PBEsol at r2SCAN's lattice predicts that the Be–Te complex (Be_{Ga}–Te_{Sb}) in cubic GaSb (charge 0, C3v symmetry, local vibrational mode: the highest of 2, 2-fold degenerate) has a harmonic wavenumber for a supercell of 64 lattice sites with single-k-point sampling of 451 cm-1.
rev-vdW-DF2 predicts that the reaction Rh(cod)(Cp)* → Rh(Cp)* + cod* on Rh(211) precovered with 7.3 CO per nm² (1.78 nm² cell, cod: 1,5-cyclooctadiene) (remark: this method missed its lab check on clean surfaces' barriers; the barrier may be far too high, as the path may not begin at the reactant's lowest pose; DFT didn't follow the whole path) has a transition-state energy relative to the gas-phase reactant of -0.87 eV.
r2SCAN ΔSCF predicts that Be on C's site next to Be on C's site in C in Fd-3m (charge -2, atom: Be with 3 C at 1.60 Å and 1 Be at 2.00 Å, part of the defect) (remark: such values missed their lab check, which had only other elements; one k-point can split like atoms by about 0.3 eV; functionals differ on Be's initial-state shifts) has an initial-state Be 1s binding-energy shift with respect to the Be_C defect with charge -2 of 2.14 eV and a final-state screening term in ΔE_B(Be 1s) relative to Be_C(q = -2) of 0.00 eV.
HSE06 predicts that Ag on In's site in bixbyite In2O3 in Ia-3 (on the In site with 6 O neighbours at a mean 2.18 Å, net spin 0 μB at charge +2 and 1 μB at charge +1) (remark: the host itself traps this carrier about as well) has a transition level ε(1+/2+) measured from the VBM of 0.49 eV and a transition level ε(1+/2+) measured down from the CBM of 2.11 eV.
RPBE on r2SCAN+rVV10 geometries predicts that a single In atom on free-standing graphene with a single C vacancy (biaxial tension, 6%) (remark: the same calculation in r2SCAN+rVV10 missed its lab check) has an energy change from an adatom on the pristine sheet to the most stable site of -1.91 eV and an energy at the through-sheet saddle point with respect to an adatom on the defect-free sheet of -1.23 eV.
HSE06 on r2SCAN+rVV10 geometries gives the 8-formula-unit BaTiO3 perovskite supercell with 1 Nd substituted for Ba and 1 Al for Ti (one quasi-random cell, stress-free, space group R3m) (remark: not checked against measurements; 4f levels left out) a calculated band-gap energy of 3.64 eV.
transition-state theory on r2SCAN+rVV10 predicts that the reaction O-GaEt2* + H2O → O-GaEt(OH)* + C2H6 (co-reactant's ligand exchange; following O-H* + GaEt3 → O-GaEt2* + C2H6; the grafted Ga is bonded to one O and one OH of the surface) on hydroxylated α-Al2O3(0001) surface with 15.3 nm⁻² of bridging OH (1.37 nm² cell) (remark: this method missed its lab check on barriers) has a base-10 log of the elementary-step rate constant, in s⁻¹, from the adsorbed initial state at 300 °C of 4.6 and a base-10 log of the elementary-step rate constant, in s⁻¹, from the adsorbed initial state at 400 °C of 5.9.
r2SCAN+rVV10 gives the reaction NH2(surface) + HF(g) → F(surface) + NH3(g) on GaN(10-10) terminated by one NH2 per top Ga and one H per top N, after NH2→F substitution of 1.0 per nm² (0.99 nm² cell) (remark: not checked against measurements) a coverage-averaged reaction energy, 0 → this coverage of -0.96 eV.
r2SCAN predicts that an In atom (bonded to 5 O at 2.08 to 2.38 Å) in In-Ga-Zn oxide (amorphous, 5:1:6 metal atomic ratio) (defect-free, quenched sample 6) (remark: such values missed their lab check, which had only other elements; a learned potential made the glass) has a C_Q(¹¹⁵In) of 296 MHz and an electric-field-gradient (EFG) asymmetry η of 0.33.
rev-vdW-DF2 predicts that the band of the Hf-O stretch of OH bonded to Hf (one mode per cell) at the reacting site before the step Hf-O-H* + Zr(NMe2)4 → Hf-O-Zr(NMe2)3* + HNMe2 (earlier: HfCl4 binds at O-H and loses Cl as HCl, then H2O replaces the grafted group's Cl with OH, releasing HCl (three times)) on α-cristobalite SiO2(101) slab bearing 4.9 single silanols (≡Si-OH) per square nanometer of surface (1.6 nm² cell) has an average bond length for the stretching mode of 1.925 Å.
r2SCAN gives interstitial Pd in Mo2N in I41/amd (remark: not checked against measurements; the host's order may not be its lowest; the perfect host can distort, which makes this less sure; the ideal crystal is unstable in this method; a lower, disordered structure isn't counted) a dissolution energy of Pd, referenced to bulk Pd of 4.13 eV.
rev-vdW-DF2//r2SCAN+rVV10 gives the reaction PH2* → PH* + H* (decomposition of an adsorbed fragment; the group's H moves to a surface As atom that is three or more bonds from its site) at two bonded surface atoms (In-PH2 and As-H) on otherwise uncovered (110) surface of InAs (1.57 nm² cell) (remark: not checked against measurements; the surface rearranged as it relaxed) an energy change of the reaction of 1.10 eV.
PBEsol predicts that a (41-53) twin boundary in TaN with the WC structure (remark: not checked against measurements; a lower structure may exist) has a grain boundary formation energy of 3.183 J/m².
PBEsol on HSE06 geometries predicts that Y-site Cu (Cu_{Y}) in cubic Y2O3 in No. 206 (charge 0, spin 1, on the Y site with 6 O at a mean 2.28 Å, about S6 symmetry, nucleus: Cu with 6 O at 2.13 Å, part of the defect and with the most spin) has a N↑ − N↓ in the atom's Voronoi cell of 0.850 electrons.
HSE06 predicts that Te-site F (F_{Te}) in zinc-blende CdTe in No. 216 (net spin 1 μB at charge 0 and 0 μB at charge -1) (remark: one charge is never the lowest (negative U); it has rearranged away from the named sites; from an extrapolated curve; such barriers missed their lab check, and real ones can be far lower) has a classical hole trapping barrier from configuration-coordinate potential energy curves, defect charge -1 before capture of 0.22 eV.
PBEsol on HSE06 geometries predicts that the C–Nb complex (C_{O}–Nb_{Zr}) in monoclinic ZrO2 (charge 0, spin 1/2, on the O site with 4 Zr at a mean 2.21 Å, about C1 symmetry, nucleus: Zr with 6 O at 2.04 to 2.29 Å and 1 C at 2.38 Å, 2.38 Å from the atom with the most spin) (remark: hardly checked against measurements for such a metal; this charge is never the stable one; the isotropic part is numerically unsure by about 3 MHz; the isotropic part lacks core polarization) has an isotropic component of the ⁹¹Zr hyperfine tensor of -38.1 MHz.
optB88-vdW//rev-vdW-DF2 predicts that atomic carbon adsorbed on Al-terminated NiAl(100) (remark: the same calculation in rev-vdW-DF2 missed its lab check) has an E_f (vs. CH4(g), H2(g)) of 0.96 eV.
harmonic transition-state theory on RPBE//rev-vdW-DF2 gives SiCl4(ads) → SiCl3(ads) + Cl(ads) on tetragonal WSi2(112) (Si termination, Cl precoverage 4.8 nm⁻²) (1.24 nm² cell) (remark: the barrier may be too high, as the path starts above the reactants' lowest state; the surface itself rearranges; the layer rearranges into a higher form than its reference, and a lower one may exist; the reactant is unbound in this method, so this means little) a log10(k_f/s⁻¹) at 200 °C of -19.7, a log10(k_f/s⁻¹) at 300 °C of -14.1 and a log10(k_f/s⁻¹) at 400 °C of -10.2.
HSE06 + one-dimensional multiphonon theory gives the C–Pt complex (C_{Si}–Pt_{Si}) in diamond cubic Si (net spin 0 μB at charge 0 and 1 μB at charge -1) (remark: from an extrapolated curve; such values missed their lab check badly, and real capture can be far faster) a direct MPE electron capture cross section at 300 K (initial charge 0) of 9.4e-16 cm², a direct MPE electron capture cross section at 150 K (initial charge 0) of 1.1e-15 cm², a direct MPE electron capture cross section at 450 K (initial charge 0) of 8e-16 cm², an electron trapping coefficient at 300 K via direct multiphonon emission, trap charge state 0 prior to capture of 1.9e-08 cm³/s and an activation energy of the electron capture cross-section near 300 K, charge state 0 of -0.01 eV.
HSE06-D3(BJ)//r2SCAN+rVV10 predicts that the etch step (*N)SiF3 + HF(g) → *NH + SiF4(g) (HF breaking the last Si-N back bond; once the site has reacted with 2 HF) on NH2/NH-terminated a-Si3N4 (4.3 NH2 nm⁻², 4.3 NH nm⁻²) (at the Si that starts bonded to F at 1.58, F at 1.58, F at 1.58 and N at 1.67 Å, whose 1.67 Å bond breaks, 1.16 nm² cell) (remark: not checked against measurements; one patch of a glass that a learned potential made; one site of one small amorphous model; the surface is metastable, as it has a lower form) has an initial-state adsorption energy E_ad (negative for binding) of -0.76 eV.
r2SCAN predicts that CuI in No. 216 (in tension along [111], other stresses relaxed) has a lateral strain ε_lat parallel to [1-10] at 1% axial extension of -0.3 %, a lateral strain ε_lat parallel to [1-10] at 2.5% axial extension of -0.7 %, a lateral strain ε_lat parallel to [1-10] at 5% axial extension of -1.3 %, a lateral strain ε_lat parallel to [1-10] at 7.5% axial extension of -1.9 %, a lateral strain ε_lat parallel to [1-10] at 10% axial extension of -2.4 % and a lateral strain ε_lat parallel to [1-10] at 12.5% axial extension of -2.8 %.
self-consistent HSE06 on r2SCAN+rVV10 geometries predicts that the short-circuited Ir/o-Hf0.5Zr0.5O2/Ir heterostructure (polar Pca2_1 phase, all layers (001)-oriented) (8 cation planes thick, ordered alloy, fcc Ir strained to fit the film, abrupt single-domain model, polarization counted from cubic fluorite) (remark: not checked against measurements; the electrode is strained by up to 7.4%; an electrode reconstructed; a hybrid is unreliable in the metal) has an out-of-plane electric field in the film (negative when opposite to the polarization) of 4.9 MV/cm.
r2SCAN with HSE06 band edges gives Na on Ti's site in rutile TiO2 in P42/mnm (in the growth that favours it most, with chemical potentials relative to the elements of -2.69 eV for Na and -7.76 eV for Ti) (remark: not checked against measurements) a formation energy at the VBM for charge state -1 of 5.76 eV.
PBEsol predicts that Pt/Au(100) (single adatom) (remark: the same calculation in r2SCAN+rVV10 missed its lab check on metal adatoms) has an adsorption energy relative to the free atom (negative = bound) of -5.169 eV.